At the r²SCAN level, an O vacancy with added 2 H near the interface of amorphous SiO2 on amorphous InGaZnO4 (5.6 Å into the amorphous SiO2 from interface 1) (remark: one site in one model; one charge is only metastable; the same calculation in HSE06 missed its lab check) shows a thermodynamic transition level ε(+2/0) relative to the valence band maximum of amorphous InGaZnO4 of 2.79 eV.